Relaxed structures from a DFT study of interstitial C near the interface of SiO2 on the polar faces of 4H-SiC (model 3)

They can include metastable forms and reference structures, such as a clean host or a free molecule. Learned potentials proposed many of the starting structures, and made any amorphous part.

A periodic cell (C92H8O62Si119, charge +4), relaxed in r2SCAN:
281
Lattice="11.0972 0 0 -0.4268 11.089 0 -0.2774 0.1456 26.3739" pbc="T T T"
C 8.032 0.784 0.645
C 7.135 3.761 0.649
C 4.131 4.497 0.573
C 3.282 7.49 0.556
C 0.037 0.05 0.716
C 5.033 1.528 0.667
C 1.975 2.152 0.701
C 10.133 3.002 0.698
C 1.172 5.195 0.682
C 9.288 5.954 0.737
C 6.308 6.706 0.729
C 0.336 8.171 0.736
C 5.51 9.647 0.651
C 8.505 8.975 0.773
C 2.427 10.433 0.786
Si 9.754 1.259 1.245
Si 3.729 2.764 1.202
Si 2.876 5.738 1.211
Si 6.742 2.03 1.274
Si 0.714 3.493 1.308
Si 8.838 4.236 1.281
Si 5.85 4.979 1.268
Si -0.11 6.435 1.26
Si 8.021 7.198 1.286
Si 5.014 7.946 1.265
Si 2.029 8.655 1.322
Si 7.168 10.186 1.334
Si 4.206 10.892 1.254
Si 10.215 9.446 1.35
Si 1.593 0.529 1.613
C 3.719 2.758 3.14
C 2.885 5.722 3.143
C 9.729 1.274 3.18
C 6.724 2.019 3.176
C 0.75 3.481 3.201
C 8.851 4.227 3.19
C 5.856 4.98 3.175
C -0.102 6.413 3.157
C 8.018 7.205 3.193
C 5.02 7.939 3.179
C 2.061 8.674 3.216
C 10.164 9.437 3.24
C 7.164 10.159 3.219
C 4.17 10.892 3.177
C 1.61 0.519 3.398
Si 1.607 6.952 3.727
Si 9.739 7.699 3.734
Si 6.301 0.298 3.823
Si 8.431 2.501 3.81
Si 5.437 3.254 3.792
Si 2.458 3.996 3.793
Si 10.555 4.71 3.811
Si 7.574 5.467 3.799
Si 4.582 6.218 3.797
Si 6.733 8.43 3.815
Si 3.761 9.173 3.822
Si 8.869 10.655 3.837
Si 3.34 1.045 3.859
Si 0.309 1.775 3.886
Si 0.754 9.836 3.942
C 0.234 7.77 5.211
C 6.307 0.289 5.725
C 8.428 2.499 5.718
C 5.445 3.264 5.701
C 2.443 4.013 5.712
C 10.553 4.688 5.73
C 7.585 5.476 5.71
C 4.545 6.233 5.711
C 1.456 7.014 5.718
C 9.897 7.674 5.726
C 6.766 8.415 5.725
C 3.763 9.18 5.733
C 8.868 10.649 5.744
C 3.339 1.065 5.755
C 0.319 1.787 5.773
C 0.788 9.968 5.829
Si 6.718 2.017 6.343
Si 5.849 4.986 6.343
Si 1.633 0.61 6.42
Si 9.711 1.293 6.382
Si 3.752 2.785 6.365
Si 0.759 3.485 6.388
Si 8.835 4.21 6.356
Si 2.888 5.684 6.396
Si 7.984 7.162 6.389
Si 5.028 7.936 6.369
Si 2.093 8.781 6.447
Si 10.168 9.531 6.449
Si 7.159 10.151 6.369
Si 4.183 10.915 6.378
Si -0.147 6.26 6.546
C 6.719 2.019 8.224
C 3.734 2.782 8.246
C 8.869 4.246 8.236
C 5.862 4.993 8.226
C 8.034 7.204 8.247
C 1.611 0.569 8.306
C 9.717 1.28 8.256
C 0.761 3.514 8.276
C 2.868 5.736 8.262
C -0.092 6.461 8.341
C 5.016 7.937 8.252
C 2.039 8.676 8.302
C 10.149 9.419 8.307
C 7.16 10.14 8.253
C 4.164 10.896 8.258
Si 7.15 3.748 8.841
Si 8.006 0.784 8.871
Si 5.005 1.541 8.879
Si 2.048 2.289 8.94
Si 10.144 2.999 8.89
Si 4.159 4.489 8.896
Si 9.279 5.962 8.926
Si 6.307 6.714 8.876
Si 3.319 7.443 8.938
Si 8.44 8.924 8.937
Si 5.447 9.662 8.893
Si 2.466 10.421 8.935
Si 10.995 0.075 8.951
Si 1.193 5.216 8.96
Si 0.336 8.207 8.974
C 7.999 0.771 10.739
C 7.156 3.757 10.699
C 6.32 6.721 10.748
C 10.98 0.068 10.85
C 4.989 1.54 10.758
C 2.043 2.296 10.839
C 10.145 2.994 10.764
C 4.142 4.498 10.783
C 1.176 5.243 10.836
C 9.312 5.984 10.79
C 3.296 7.437 10.835
C 8.455 8.907 10.841
C 5.439 9.653 10.771
C 2.452 10.411 10.817
C 0.335 8.213 10.875
Si 6.714 2.028 11.3
Si 8.867 4.246 11.336
Si 5.87 4.993 11.323
Si 0.733 3.518 11.445
Si 5.019 7.926 11.412
Si 7.146 10.143 11.409
Si 4.168 10.899 11.411
Si 1.602 0.569 11.465
Si 9.656 1.297 11.453
Si 3.758 2.788 11.492
Si 2.872 5.709 11.507
Si -0.09 6.483 11.5
Si 8.015 7.166 11.468
Si 2.049 8.706 11.517
Si 10.144 9.444 11.545
C 6.716 2.001 13.105
C 8.905 4.252 13.148
C 5.859 4.991 13.133
C 1.604 0.596 13.335
C 0.705 3.523 13.31
C 5.027 7.881 13.275
C 7.139 10.108 13.274
C 4.191 10.888 13.283
C 9.61 1.299 13.367
C 2.866 5.679 13.447
C -0.06 6.492 13.408
C 8.03 7.111 13.385
C 2.082 8.731 13.433
C 3.795 2.788 13.457
C 10.155 9.465 13.492
Si 6.317 0.339 13.804
Si 3.355 1.032 13.949
Si 0.232 1.806 13.882
Si 8.266 2.669 13.902
Si 5.642 3.311 13.921
Si 10.503 4.767 13.93
Si 7.527 5.273 13.922
Si 4.629 6.146 13.902
Si 6.73 8.358 13.884
Si 3.851 9.172 13.995
Si 8.767 10.666 14.037
Si 2.382 3.924 14.081
Si 1.655 7.013 14.072
Si 9.712 7.694 14.059
Si 0.805 10.005 14.103
C 7.15 3.744 15.136
O 6.454 0.566 15.405
O 0.081 1.881 15.484
O 10.16 4.809 15.534
O 4.862 5.93 15.495
H 9.697 7.664 15.537
O 6.689 8.248 15.497
O 3.424 0.846 15.558
O 4.228 9.16 15.607
O 2.046 3.637 15.691
O 1.812 7.236 15.683
O 1.015 10.255 15.729
O 8.447 10.671 15.653
H 7.15 3.738 16.222
Si 5.535 8.748 16.535
Si 7.105 11.109 16.494
Si 2.406 0.171 16.633
Si 1.008 2.656 16.565
Si 10.485 4.892 17.131
Si 4.696 6.034 17.106
Si 1.863 6.764 17.247
O 6.288 9.956 17.301
O 1.707 1.452 17.358
O 0.553 5.915 17.433
O 7.915 1.219 17.471
O 0.004 3.451 17.539
O 3.153 5.841 17.479
O 5.172 7.532 17.525
O 5.513 4.859 17.814
O 2.736 10.523 17.827
O 9.298 5.499 18.039
O 1.838 7.846 18.436
Si 7.61 1.677 18.976
O 7.043 3.185 19.016
Si 5.726 4.097 19.229
O 10.505 7.649 19.418
Si 2.587 10.527 19.449
Si 9.615 6.278 19.462
O 4.468 3.166 19.635
O 6.551 0.673 19.697
Si 0.9 8.224 19.723
O 9.012 1.625 19.781
O 1.155 9.831 19.84
O 3.837 9.608 19.931
O 8.173 6.684 20.036
O 3.075 0.932 20.076
O 5.979 5.212 20.367
O 10.423 5.172 20.35
O 5.87 7.867 20.516
Si 3.863 2.17 20.772
Si 6.763 6.555 20.8
Si 4.779 8.932 21.055
O 1.346 7.617 21.171
Si 6.296 0.59 21.309
Si 9.063 1.702 21.385
O 5.051 1.544 21.683
O 2.936 3.033 21.774
Si 10.358 4.494 21.813
O 5.586 10.152 21.777
O 9.401 3.198 21.851
O 10.159 0.68 21.992
O 7.632 1.205 21.999
O 2.802 5.691 22.092
O 3.811 8.129 22.07
Si 2.466 7.266 22.276
O 0.693 4.13 22.445
O 7.1 6.404 22.388
Si 2.292 4.245 22.604
O 9.662 5.577 22.776
O 8.733 9.637 23.227
Si 8.27 6.007 23.411
Si 9.507 11.05 23.399
O 2.012 7.576 23.856
O -0.118 10.981 24.092
O 2.694 4.195 24.207
O 8.677 7.279 24.32
Si 8.06 8.737 24.383
O 9.07 0.812 24.474
O 7.786 4.929 24.501
O 6.453 8.616 24.52
O 7.18 2.435 24.646
O 5.285 4.111 24.587
O 3.949 9.131 24.681
O 5.966 11.114 24.65
O 4.115 6.41 24.752
Si 3.184 7.726 24.995
Si 7.614 0.989 25.145
Si 6.773 3.881 25.149
Si 3.927 4.821 25.055
Si 5.387 9.683 25.147
Si 0.797 0.386 25.52
O 1.398 1.956 25.701
O 8.546 9.441 25.766
O 1.783 10.622 25.776
H 4.765 1.657 25.941
H 9.884 3.173 25.973
H 0.861 5.304 25.956
H 9.009 6.107 26.021
H 6.046 6.852 26.007
H 0.06 8.344 26.01

A periodic cell (C92H8O62Si119, charge +4), relaxed in r2SCAN:
281
Lattice="11.0972 0 0 -0.4268 11.089 0 -0.2774 0.1456 26.3739" pbc="T T T"
C 8.028 0.791 0.641
C 4.127 4.5 0.584
C 3.279 7.487 0.559
C 5.504 9.65 0.649
C 0.032 0.063 0.7
C 5.029 1.531 0.669
C 1.968 2.164 0.704
C 10.133 3.014 0.7
C 7.135 3.765 0.651
C 1.167 5.211 0.709
C 6.305 6.707 0.728
C 0.333 8.172 0.738
C 9.297 5.966 0.757
C 8.489 8.979 0.762
C 2.42 10.431 0.793
Si 9.75 1.271 1.237
Si 3.726 2.767 1.206
Si 2.874 5.743 1.242
Si 6.739 2.035 1.274
Si 0.716 3.506 1.313
Si 8.838 4.246 1.285
Si 5.849 4.981 1.273
Si -0.104 6.447 1.31
Si 8.016 7.203 1.283
Si 5.01 7.946 1.264
Si 2.029 8.646 1.322
Si 10.206 9.455 1.304
Si 7.16 10.195 1.329
Si 4.2 10.893 1.252
Si 1.592 0.541 1.595
C 3.716 2.753 3.145
C 9.721 1.286 3.177
C 6.723 2.024 3.176
C 0.751 3.491 3.208
C 8.855 4.239 3.192
C 5.862 4.981 3.177
C 2.882 5.733 3.164
C -0.094 6.445 3.211
C 8.009 7.221 3.192
C 5.014 7.94 3.176
C 2.059 8.666 3.216
C 10.133 9.455 3.194
C 7.154 10.17 3.216
C 4.165 10.892 3.178
C 1.597 0.53 3.392
Si 9.731 7.694 3.729
Si 6.291 0.309 3.823
Si 8.426 2.52 3.812
Si 5.436 3.256 3.795
Si 2.464 4.003 3.807
Si 10.561 4.729 3.824
Si 7.579 5.48 3.805
Si 4.586 6.214 3.807
Si 6.72 8.441 3.81
Si 3.757 9.171 3.823
Si 0.759 9.844 3.818
Si 8.852 10.675 3.827
Si 3.336 1.039 3.857
Si 0.297 1.792 3.877
Si 1.602 6.953 3.854
C 0.003 8.519 5.226
C 6.282 0.305 5.726
C 8.426 2.534 5.72
C 5.444 3.255 5.704
C 2.472 3.978 5.72
C 10.58 4.728 5.731
C 7.619 5.512 5.715
C 4.612 6.21 5.715
C 9.86 7.809 5.722
C 6.739 8.446 5.72
C 3.756 9.169 5.733
C 8.825 10.693 5.745
C 3.296 1.008 5.757
C 0.304 1.776 5.768
C 1.674 6.896 5.766
C 0.663 9.774 5.789
Si 6.718 2.029 6.346
Si 5.883 4.985 6.343
Si 1.588 0.597 6.43
Si 9.689 1.328 6.387
Si 3.744 2.759 6.366
Si 0.776 3.505 6.385
Si 8.869 4.252 6.356
Si 2.943 5.672 6.385
Si -0.004 6.377 6.42
Si 7.969 7.225 6.388
Si 5.029 7.921 6.367
Si 2.137 8.591 6.437
Si 7.116 10.172 6.373
Si 4.167 10.89 6.383
Si 9.988 9.572 6.574
C 6.722 2.019 8.228
C 3.739 2.763 8.246
C 8.878 4.252 8.234
C 5.875 4.983 8.228
C 8.035 7.214 8.247
C 1.597 0.54 8.297
C 9.714 1.286 8.261
C 0.766 3.509 8.27
C 2.9 5.711 8.271
C -0.084 6.475 8.278
C 5.019 7.931 8.253
C 2.038 8.674 8.296
C 7.154 10.144 8.259
C 4.162 10.888 8.26
C 10.135 9.432 8.369
Si 7.162 3.749 8.842
Si 8.003 0.788 8.878
Si 5.01 1.532 8.881
Si 2.051 2.285 8.931
Si 10.149 3.009 8.889
Si 4.168 4.477 8.901
Si 1.201 5.226 8.931
Si 9.305 5.972 8.896
Si 6.311 6.704 8.876
Si 3.324 7.423 8.938
Si 5.441 9.656 8.898
Si 2.468 10.402 8.932
Si 10.985 0.088 8.979
Si 0.342 8.188 8.972
Si 8.416 8.92 8.968
C 8.002 0.769 10.745
C 7.164 3.754 10.701
C 6.324 6.716 10.749
C 4.995 1.534 10.76
C 2.046 2.288 10.83
C 10.148 2.994 10.762
C 4.151 4.486 10.788
C 1.178 5.242 10.819
C 9.321 5.987 10.774
C 3.3 7.433 10.835
C 5.441 9.649 10.775
C 2.452 10.408 10.815
C -0.116 0.072 10.864
C 0.337 8.211 10.874
C 8.451 8.906 10.858
Si 6.718 2.027 11.304
Si 8.874 4.251 11.33
Si 5.876 4.986 11.326
Si 0.737 3.518 11.435
Si 5.023 7.921 11.412
Si 7.144 10.143 11.418
Si 4.169 10.895 11.413
Si 1.607 0.565 11.47
Si 9.657 1.301 11.46
Si 3.764 2.781 11.492
Si 2.875 5.702 11.498
Si -0.085 6.479 11.493
Si 8.021 7.158 11.468
Si 2.052 8.702 11.516
Si 10.147 9.441 11.55
C 6.719 1.999 13.108
C 8.909 4.252 13.144
C 5.865 4.989 13.136
C 1.609 0.594 13.338
C 0.71 3.521 13.302
C 5.031 7.878 13.275
C 7.14 10.107 13.28
C 4.193 10.885 13.285
C 9.612 1.3 13.371
C 2.869 5.676 13.442
C -0.056 6.489 13.403
C 8.035 7.107 13.385
C 2.086 8.728 13.432
C 3.799 2.783 13.458
C 10.159 9.463 13.495
Si 6.318 0.338 13.808
Si 0.236 1.806 13.881
Si 8.271 2.67 13.901
Si 5.645 3.309 13.924
Si 10.507 4.765 13.927
Si 7.532 5.271 13.923
Si 4.631 6.142 13.901
Si 6.733 8.354 13.885
Si 3.359 1.029 13.953
Si 3.854 9.168 13.995
Si 8.77 10.665 14.04
Si 2.385 3.922 14.077
Si 1.659 7.01 14.069
Si 9.717 7.69 14.059
Si 0.809 10.003 14.105
C 7.157 3.742 15.137
O 6.453 0.564 15.409
O 0.085 1.883 15.482
O 10.165 4.806 15.531
O 4.858 5.926 15.494
H 9.704 7.658 15.537
O 6.693 8.241 15.498
O 3.429 0.842 15.561
O 4.232 9.155 15.607
O 2.049 3.638 15.688
O 1.815 7.233 15.68
O 1.019 10.253 15.731
O 8.45 10.672 15.656
H 7.159 3.737 16.223
Si 5.539 8.742 16.536
Si 7.106 11.107 16.496
Si 2.408 0.17 16.636
Si 1.012 2.657 16.564
Si 10.487 4.891 17.129
Si 4.694 6.03 17.106
Si 1.863 6.765 17.246
O 6.292 9.951 17.301
O 1.71 1.452 17.357
O 0.553 5.917 17.43
O 7.912 1.219 17.473
O 0.008 3.452 17.539
O 3.152 5.841 17.481
O 5.175 7.527 17.525
O 5.508 4.854 17.815
O 2.737 10.523 17.831
O 9.3 5.495 18.039
O 1.837 7.848 18.433
Si 7.606 1.676 18.978
O 7.036 3.183 19.02
Si 5.721 4.096 19.233
O 10.505 7.647 19.417
Si 9.614 6.277 19.461
Si 2.585 10.526 19.453
O 4.462 3.168 19.642
O 6.548 0.67 19.698
Si 0.9 8.222 19.723
O 9.009 1.628 19.781
O 1.153 9.83 19.841
O 3.835 9.608 19.936
O 8.171 6.684 20.031
O 3.072 0.932 20.081
O 5.976 5.214 20.367
O 10.419 5.173 20.356
O 5.87 7.868 20.515
Si 3.859 2.17 20.778
Si 6.763 6.556 20.798
Si 4.777 8.931 21.057
O 1.348 7.615 21.17
Si 6.293 0.588 21.311
Si 9.06 1.704 21.384
O 5.05 1.543 21.686
O 2.933 3.029 21.784
Si 10.355 4.494 21.818
O 5.584 10.151 21.78
O 9.396 3.2 21.852
O 10.159 0.684 21.988
O 7.63 1.205 21.999
O 2.8 5.688 22.094
O 3.812 8.125 22.072
Si 2.465 7.263 22.277
O 0.689 4.128 22.448
O 7.103 6.408 22.386
Si 2.289 4.243 22.611
O 9.66 5.573 22.786
O 8.734 9.64 23.22
Si 8.268 6.01 23.415
Si 9.506 11.055 23.395
O 2.01 7.573 23.858
O -0.118 10.989 24.086
O 2.688 4.197 24.215
O 8.675 7.285 24.32
Si 8.054 8.741 24.372
O 9.066 0.812 24.47
O 7.773 4.943 24.509
O 6.448 8.623 24.511
O 7.185 2.443 24.642
O 5.276 4.104 24.598
O 5.958 11.12 24.65
O 3.943 9.129 24.683
O 4.114 6.408 24.755
Si 3.181 7.722 24.998
Si 7.61 0.995 25.14
Si 3.92 4.822 25.065
Si 5.381 9.686 25.144
Si 6.768 3.885 25.153
Si 0.804 0.4 25.51
O 1.39 1.971 25.696
O 8.533 9.45 25.757
O 1.777 10.62 25.778
H 4.76 1.66 25.943
H 9.887 3.188 25.975
H 0.848 5.338 25.983
H 9.043 6.124 26.04
H 6.04 6.85 26.006
H 0.064 8.314 26.012

A periodic cell (C92H8O62Si119, charge +4), relaxed in r2SCAN:
281
Lattice="11.0972 0 0 -0.4268 11.089 0 -0.2774 0.1456 26.3739" pbc="T T T"
C 3.291 7.485 0.538
C 8.034 0.787 0.647
C 4.132 4.501 0.572
C 5.512 9.65 0.647
C 0.038 0.05 0.716
C 5.036 1.535 0.668
C 1.971 2.162 0.702
C 10.135 3.008 0.704
C 7.139 3.765 0.651
C 1.164 5.209 0.708
C 6.316 6.708 0.732
C 0.334 8.171 0.74
C 9.296 5.963 0.76
C 8.503 8.976 0.777
C 2.433 10.44 0.775
Si 9.757 1.263 1.246
Si 3.73 2.77 1.2
Si 2.878 5.743 1.211
Si 4.211 10.896 1.247
Si 6.746 2.036 1.275
Si 0.714 3.503 1.317
Si 8.84 4.244 1.29
Si 5.853 4.984 1.27
Si -0.113 6.449 1.313
Si 8.024 7.203 1.313
Si 5.019 7.947 1.258
Si 2.04 8.655 1.278
Si 7.17 10.189 1.335
Si 10.21 9.441 1.352
Si 1.6 0.536 1.597
C 3.717 2.762 3.143
C 2.891 5.732 3.144
C 9.731 1.277 3.182
C 6.729 2.026 3.177
C 0.752 3.485 3.211
C 8.855 4.236 3.195
C 5.858 4.982 3.173
C -0.1 6.443 3.214
C 8.026 7.214 3.209
C 5.022 7.942 3.173
C 2.089 8.68 3.164
C 10.156 9.428 3.244
C 7.165 10.163 3.219
C 4.178 10.898 3.175
C 1.617 0.525 3.392
Si 1.603 6.952 3.73
Si 6.31 0.307 3.822
Si 8.437 2.511 3.814
Si 5.439 3.258 3.793
Si 2.459 4.009 3.799
Si 10.558 4.724 3.825
Si 7.573 5.477 3.812
Si 4.59 6.222 3.796
Si 6.734 8.43 3.822
Si 3.773 9.179 3.809
Si 0.755 9.843 3.822
Si 8.869 10.657 3.838
Si 3.349 1.048 3.851
Si 0.308 1.778 3.883
Si 9.74 7.695 3.859
C 0.764 8.295 5.245
C 6.314 0.305 5.724
C 8.441 2.509 5.72
C 5.432 3.254 5.703
C 2.444 4.044 5.718
C 10.568 4.717 5.733
C 7.558 5.465 5.719
C 4.573 6.238 5.709
C 1.554 7.103 5.724
C 6.722 8.431 5.729
C 3.791 9.199 5.734
C 8.865 10.65 5.744
C 3.328 1.043 5.752
C 0.333 1.748 5.773
C 9.655 7.667 5.771
C 0.791 9.733 5.784
Si 6.727 2.029 6.344
Si 5.853 4.976 6.345
Si 1.649 0.586 6.433
Si 9.708 1.283 6.384
Si 3.739 2.792 6.366
Si 0.759 3.504 6.388
Si 8.842 4.233 6.353
Si 2.927 5.726 6.4
Si -0.208 6.412 6.424
Si 7.952 7.178 6.381
Si 5.044 7.938 6.373
Si 10.029 9.389 6.44
Si 7.146 10.15 6.368
Si 4.205 10.927 6.384
Si 2.25 8.74 6.572
C 6.719 2.021 8.225
C 3.726 2.774 8.245
C 8.867 4.248 8.233
C 5.853 4.986 8.231
C 1.605 0.539 8.297
C 9.714 1.278 8.255
C 0.757 3.51 8.27
C 2.871 5.738 8.266
C -0.091 6.473 8.28
C 8.001 7.197 8.259
C 5.009 7.934 8.261
C 10.146 9.416 8.301
C 7.155 10.14 8.255
C 4.165 10.897 8.263
C 2.05 8.68 8.364
Si 7.15 3.752 8.841
Si 10.98 0.061 8.946
Si 8.004 0.783 8.871
Si 5.007 1.543 8.881
Si 2.038 2.288 8.932
Si 10.139 3.001 8.884
Si 4.152 4.484 8.899
Si 1.176 5.229 8.93
Si 9.281 5.972 8.9
Si 6.302 6.707 8.889
Si 8.426 8.91 8.939
Si 5.447 9.659 8.9
Si 3.331 7.427 8.972
Si 0.318 8.191 8.972
Si 2.475 10.426 8.964
C 7.996 0.77 10.739
C 7.153 3.758 10.7
C 10.978 0.064 10.846
C 4.987 1.539 10.76
C 2.037 2.289 10.831
C 10.141 2.993 10.759
C 4.136 4.493 10.786
C 1.171 5.244 10.819
C 9.314 5.986 10.776
C 6.311 6.717 10.759
C 8.451 8.906 10.843
C 5.436 9.65 10.778
C 2.452 10.414 10.833
C 3.296 7.432 10.855
C 0.331 8.212 10.874
Si 6.713 2.028 11.302
Si 8.866 4.25 11.329
Si 5.864 4.989 11.328
Si 9.654 1.297 11.45
Si 0.728 3.52 11.434
Si 5.019 7.923 11.425
Si 7.144 10.142 11.412
Si 4.169 10.9 11.421
Si 1.595 0.568 11.469
Si 3.753 2.784 11.491
Si 2.864 5.702 11.509
Si -0.094 6.48 11.493
Si 8.013 7.162 11.464
Si 2.045 8.703 11.524
Si 10.14 9.442 11.545
C 6.714 1.999 13.106
C 8.903 4.252 13.143
C 5.855 4.987 13.137
C 1.6 0.595 13.338
C 0.704 3.522 13.302
C 5.025 7.88 13.285
C 7.137 10.107 13.276
C 4.189 10.887 13.291
C 9.608 1.298 13.363
C 2.861 5.675 13.45
C -0.062 6.491 13.402
C 8.029 7.108 13.382
C 2.079 8.729 13.439
C 3.791 2.784 13.458
C 10.153 9.464 13.491
Si 6.316 0.338 13.808
Si 0.228 1.806 13.878
Si 8.266 2.668 13.898
Si 5.639 3.308 13.925
Si 10.501 4.767 13.926
Si 7.524 5.27 13.921
Si 4.625 6.143 13.906
Si 6.73 8.356 13.887
Si 3.351 1.03 13.953
Si 3.849 9.17 14.003
Si 8.766 10.666 14.037
Si 2.376 3.921 14.081
Si 1.65 7.009 14.073
Si 9.71 7.691 14.056
Si 0.801 10.004 14.105
C 7.151 3.74 15.136
O 6.453 0.566 15.408
O 0.073 1.88 15.479
O 10.166 4.816 15.532
O 4.86 5.928 15.498
H 9.697 7.661 15.535
O 6.693 8.247 15.5
O 3.418 0.845 15.561
O 4.228 9.158 15.614
O 2.037 3.634 15.69
O 1.798 7.226 15.685
O 1.01 10.254 15.731
O 8.448 10.674 15.653
H 7.155 3.735 16.222
Si 5.539 8.747 16.539
Si 7.107 11.11 16.496
Si 2.399 0.17 16.635
Si 0.998 2.652 16.564
Si 10.484 4.891 17.13
Si 4.698 6.034 17.11
Si 1.861 6.76 17.25
O 6.292 9.956 17.303
O 1.696 1.449 17.358
O 7.915 1.222 17.471
O -0.013 3.442 17.536
O 3.156 5.844 17.482
O 0.563 5.896 17.45
O 5.179 7.531 17.529
O 5.514 4.858 17.818
O 2.732 10.524 17.828
O 9.296 5.504 18.035
O 1.833 7.85 18.43
Si 7.61 1.678 18.977
O 7.044 3.186 19.021
Si 5.727 4.098 19.234
O 10.504 7.65 19.417
Si 9.615 6.279 19.46
Si 2.587 10.526 19.451
O 4.468 3.167 19.639
O 6.551 0.674 19.697
Si 0.9 8.224 19.721
O 9.013 1.625 19.781
O 1.156 9.83 19.843
O 3.839 9.608 19.929
O 8.173 6.683 20.036
O 3.076 0.932 20.077
O 10.42 5.171 20.348
O 5.98 5.213 20.372
O 5.874 7.868 20.512
Si 3.863 2.169 20.775
Si 6.765 6.557 20.801
Si 4.781 8.932 21.051
O 1.349 7.612 21.166
Si 6.296 0.59 21.31
Si 9.064 1.701 21.384
O 5.052 1.543 21.685
O 2.934 3.027 21.777
Si 10.358 4.494 21.812
O 5.586 10.152 21.776
O 9.404 3.196 21.851
O 10.159 0.677 21.989
O 7.633 1.205 21.999
O 2.808 5.686 22.084
O 3.815 8.125 22.064
Si 2.47 7.261 22.268
O 0.693 4.134 22.444
O 7.103 6.412 22.39
Si 2.293 4.244 22.603
O 9.659 5.575 22.776
O 8.737 9.636 23.228
Si 8.271 6.01 23.414
Si 9.508 11.05 23.398
O 2.021 7.569 23.849
O -0.116 10.985 24.088
O 2.695 4.198 24.206
O 8.684 7.28 24.323
Si 8.064 8.736 24.385
O 9.074 0.81 24.476
O 7.781 4.938 24.505
O 6.457 8.618 24.516
O 7.194 2.439 24.647
O 5.285 4.096 24.592
O 5.969 11.118 24.649
O 4.132 6.405 24.739
O 3.954 9.13 24.674
Si 3.198 7.719 24.982
Si 7.619 0.991 25.146
Si 3.931 4.819 25.052
Si 5.391 9.685 25.143
Si 6.776 3.882 25.152
Si 0.797 0.395 25.515
O 1.383 1.97 25.7
O 8.544 9.44 25.77
O 1.79 10.641 25.762
H 4.769 1.666 25.942
H 9.889 3.182 25.979
H 0.832 5.333 25.982
H 9.035 6.129 26.043
H 6.062 6.854 26.01
H 0.031 8.317 26.014
